Simulation summary

orthorhombic CuNbNi6 (Cmmm), pressurized to 4 GPa
functional: DFT-PBEsol
density of states within about 0.2 eV of the Fermi level: 1.054 states/eV per atom

hexagonal CuNiTa (P63/mmc), at the lattice parameters of TaIrNi
functional: DFT (r2SCAN)
density of states within about 0.2 eV of the Fermi level: 0.677 states/eV per atom
largest spin moment on one atom: 0.000 μB
Drude plasma energy (mean over directions): 4.617 eV
Drude plasma energy (in the basal plane): 3.700 eV
Drude plasma energy (along c): 6.047 eV
resistivity times mean free path, ρλ (mean over directions): 9.702 10⁻¹⁶ Ω m²

tetragonal CoInSn4 (P4/mmm), at the lattice parameters of CoAuSn4
functional: DFT-PBEsol
remark: doubtful
density of states within about 0.2 eV of the Fermi level: 0.517 states/eV per atom

monoclinic CGe3Pb2 (Cm), at the lattice parameters of Sn2Ge3C
functional: hybrid DFT (HSE06)
density of states within about 0.2 eV of the Fermi level: 0.053 states/eV per atom